Crystal & Symmetry & System & Method & Remark & Result \\
\hline
β-Si3N4(0001) with 6.0 NH2 and 6.0 NH per nm² & - & band of the antisymmetric N-H stretch of hydrogen-bonded NH2 bonded to Hf and Si (one mode per cell) at the reacting site after the step N-H* + Hf(OMe)4 → N-Hf(OMe)3* + MeOH, 1.5 nm² cell & r2SCAN+rVV10 & such values missed their lab check in r2SCAN+rVV10; the product may have lower forms & harmonic wavenumber 3504 cm-1; harmonic wavenumber with D in place of H 2578 cm-1 \\
α-Al$_2$O$_3$(0001) (hydroxylated, bridging OH: 15.3 nm⁻²) & - & band of the antisymmetric C-H stretch of CH3 bonded to O (one mode per cell) at the reacting site after the step O-H* + Hf(MeCp)2Me(OMe) → O-Hf(MeCp)2(OMe)* + CH4, computational cell 1.4 nm² in area & r2SCAN+rVV10 & such values missed their lab check in r2SCAN+rVV10; the product may have lower forms & harmonic wavenumber 3041 cm-1; anharmonic wavenumber (Morse estimate) 2903 cm-1; harmonic wavenumber with D in place of H 2253 cm-1 \\
alpha-quartz SiO$_2$ & P3$_2$21 & Al dopant on a Si site neighboring a H interstitial, charge 0, C1 symmetry, local vibrational mode: the only one, mainly a stretch of O-H & RPBE at r2SCAN's lattice & - & harmonic wavenumber 3455 cm-1 \\
gaseous N2H2⁺ & - & doublet, cation of: diazene & ωB97X-D3(BJ) & - & harmonic wavenumber (mode 1 of 6 in ascending order) 899 cm-1; harmonic wavenumber (mode 2 of 6 in ascending order) 1013 cm-1; harmonic wavenumber (mode 3 of 6 in ascending order) 1212 cm-1; harmonic wavenumber (mode 4 of 6 in ascending order) 2049 cm-1; harmonic wavenumber (mode 5 of 6 in ascending order) 3236 cm-1; harmonic wavenumber (mode 6 of 6 in ascending order) 3253 cm-1 \\
monoclinic HfO$_2$ & - & C dopant on an O site neighboring a Mg dopant on a Hf site, charge +2, at a 3-fold site of O, C1 symmetry, local vibrational mode: the 3rd highest of 3 & PBEsol at r2SCAN's lattice & its lab check passed, but had no case like this; may lie within the host's longitudinal optical band & harmonic wavenumber 808 cm-1 \\
H-covered Si(110) & - & band of the Si-H stretch of SiH bonded to three Si (2 modes per cell) at the reacting site before the step H* + H* → H2(g) (at two bonded surface atoms (Si-H and Si-H)), 1.3 nm² cell & GGA-PBEsol & - & harmonic wavenumber (intensity-weighted mean) 2083 cm-1 \\
clean Si0.25Ge0.75(001)-2×1 & - & band of the antisymmetric deformation of GeH3 bonded to Si (2 modes per cell) at the reacting site after the step GeH4(g) → GeH3* + H* (at the two atoms of one dimer (bare Si and bare Si)), computational cell 2.5 nm² in area & r2SCAN+rVV10 & the product may have lower forms & harmonic wavenumber (intensity-weighted mean) 877 cm-1; harmonic wavenumber with D in place of H 623 cm-1 \\
diamond-cubic Ge & Fd-3m & S on Ge's site next to interstitial O, at the measured lattice, charge 0, C1 symmetry, local vibrational mode: the highest of 4, an asymmetric Ge-O-Ge stretch & GGA-PBEsol & - & harmonic wavenumber (64-site cell, one k-point) 787 cm-1 \\
gaseous GeFBr⁺ & - & doublet, cation of: bromofluorogermylene & ωB97X-D3(BJ) & - & harmonic wavenumber (mode 1 of 3 in ascending order) 154 cm-1; harmonic wavenumber (mode 2 of 3 in ascending order) 310 cm-1; harmonic wavenumber (mode 3 of 3 in ascending order) 789 cm-1 \\
Si$_{0.5}$Ge$_{0.5}$(100)-(2×1) at 1 ML H coverage (one H on each dimer atom) & - & band of the antisymmetric C-H stretch of CH3 bonded to N (the lower in wavenumber of 2 such; 9 modes per cell) at the reacting site after the step Si-H* + Hf(NMe2)4 → Si-Hf(NMe2)3* + HNMe2, computational cell 1.2 nm² in area & rev-vdW-DF2 & one random arrangement of the alloy; the product may have lower forms & harmonic wavenumber (intensity-weighted mean) 2907 cm-1 \\
hydroxylated bixbyite In2O3(111), with 3.4 bridging OH per nm² & - & band of the umbrella of CH3 bonded to Si (3 modes per cell) at the reacting site after the step O-H* + SiMe3(NMe2) → O-SiMe3* + HNMe2, 1.8 nm² cell & r2SCAN+rVV10 & such values missed their lab check in r2SCAN+rVV10; noisy force constants; the product may have lower forms & harmonic wavenumber (intensity-weighted mean) 1251 cm-1; harmonic wavenumber with D in place of H 996 cm-1 \\
otherwise H-covered 3C-SiC(001)-2×1 & - & band of the bend of SiH bonded to two C and Si (the lower in wavenumber of 2 such; one mode per cell) at the reacting site after the step C2H2(g) → C2H2* (at the two atoms of one dimer (bare Si and bare Si)), computational cell 1.5 nm² in area & rev-vdW-DF2 & the product may have lower forms; less sure, as it couples to atoms that were held & harmonic wavenumber 636 cm-1 \\
CuAu-I ordered InGaAs2 & P-4m2 & vacancy of As next to interstitial H, In and Ga in alternate (001) planes (the real alloy is mostly random), charge 0, Cs symmetry, local vibrational mode: the 3rd highest of 3, a bend or wag of H across its bond to Ga & RPBE at r2SCAN's lattice & the structure may be metastable in r2SCAN & harmonic wavenumber (64-site cell, one k-point) 491 cm-1 \\
ZnS(110) (B3 structure) with a partially dissociated H$_2$S layer (1:1 with surface Zn, one-third present as SH + H) & - & band of the S-H stretch of SH2 bonded to Zn (mixed with the S-H stretch of SH bonded to Zn; the highest in wavenumber of 6 such; one mode per cell), computational cell 1.2 nm² in area & GGA-PBEsol & - & harmonic wavenumber 2574 cm-1 \\
gaseous COI2⁺ & - & doublet, cation of: diiodooxocarbon & ωB97X-D3(BJ) & - & harmonic wavenumber (mode 1 of 6 in ascending order) 143 cm-1; harmonic wavenumber (mode 2 of 6 in ascending order) 253 cm-1; harmonic wavenumber (mode 3 of 6 in ascending order) 396 cm-1; harmonic wavenumber (mode 4 of 6 in ascending order) 428 cm-1; harmonic wavenumber (mode 5 of 6 in ascending order) 481 cm-1; harmonic wavenumber (mode 6 of 6 in ascending order) 2022 cm-1 \\
monoclinic ZrO$_2$ & P2$_1$/c & H interstitial neighboring a H interstitial, charge 0, C1 symmetry, local vibrational mode: the highest of 4, mainly a stretch of H-H & r²SCAN & - & harmonic wavenumber 4257 cm-1; harmonic wavenumber (D in place of H at both of the defect's H) 3012 cm-1 \\
gaseous SeHF⁺ & - & doublet, cation of: fluorohydridoselenium & ωB97X-D3(BJ) & - & harmonic wavenumber (mode 1 of 3 in ascending order) 813 cm-1; harmonic wavenumber (mode 2 of 3 in ascending order) 914 cm-1; harmonic wavenumber (mode 3 of 3 in ascending order) 2384 cm-1 \\
bare Ru(0001) surface & - & band of the antisymmetric C-H stretch of CH3 bonded to O (2 modes per cell) at the reacting site before the step OMe* + H* → MeOH (earlier: MeOH dissociates at a bond to H), computational cell 1.0 nm² in area & GGA-PBEsol & such values missed their lab check in r2SCAN+rVV10 & harmonic wavenumber (intensity-weighted mean) 3030 cm-1 \\
HfZrO4 & Pc & N on O's site next to N on O's site, polar orthorhombic phase, Hf and Zr in alternate (001) planes, charge +4, at a 4-fold site of O, C1 symmetry, local vibrational mode: the only one, mainly a stretch of N-N & r²SCAN & its lab check passed, but had no case like this & harmonic wavenumber 2203 cm-1; harmonic wavenumber (¹⁵N in place of ¹⁴N at both of the defect's N) 2129 cm-1 \\
gaseous NI3⁻ & - & doublet, anion of: nitrogen triiodide & ωB97X-D3(BJ) & - & harmonic wavenumber (mode 1 of 6 in ascending order) 20 cm-1; harmonic wavenumber (mode 2 of 6 in ascending order) 49 cm-1; harmonic wavenumber (mode 3 of 6 in ascending order) 120 cm-1; harmonic wavenumber (mode 4 of 6 in ascending order) 290 cm-1; harmonic wavenumber (mode 5 of 6 in ascending order) 328 cm-1; harmonic wavenumber (mode 6 of 6 in ascending order) 364 cm-1 \\
gaseous HCHO⁺ & - & doublet, cation of: formaldehyde & ωB97X-D3(BJ) & - & harmonic wavenumber (mode 1 of 6 in ascending order) 845 cm-1; harmonic wavenumber (mode 2 of 6 in ascending order) 1088 cm-1; harmonic wavenumber (mode 3 of 6 in ascending order) 1264 cm-1; harmonic wavenumber (mode 4 of 6 in ascending order) 1709 cm-1; harmonic wavenumber (mode 5 of 6 in ascending order) 2820 cm-1; harmonic wavenumber (mode 6 of 6 in ascending order) 2925 cm-1 \\
AlN(10$\bar{1}$0) surface with each top-layer Al capped by one NH$_2$ and each top-layer N by one H & - & band of the antisymmetric N-H stretch of weakly hydrogen-bonded NH2 bonded to Al and Hf (one mode per cell) at the reacting site after the step N-H* + Hf(NEtMe)4 → N-Hf(NEtMe)3* + HNEtMe, computational cell 0.9 nm² in area & rev-vdW-DF2 & the product may have lower forms & harmonic wavenumber 3322 cm-1 \\
beta-Ga$_2$O$_3$ & - & N dopant on an O site neighboring a H interstitial, charge 0, at a 3-fold site of O, Cs symmetry, local vibrational mode: the highest of 3, mainly a stretch of N-H & r²SCAN & - & harmonic wavenumber 3205 cm-1; harmonic wavenumber (D in place of the defect's H) 2338 cm-1; harmonic wavenumber (¹⁵N in place of ¹⁴N at the defect's N) 3198 cm-1 \\
gaseous SnHCl⁻ & - & doublet, anion of: chlorohydridotin & ωB97X-D3(BJ) & - & harmonic wavenumber (mode 1 of 3 in ascending order) 265 cm-1; harmonic wavenumber (mode 2 of 3 in ascending order) 554 cm-1; harmonic wavenumber (mode 3 of 3 in ascending order) 1610 cm-1 \\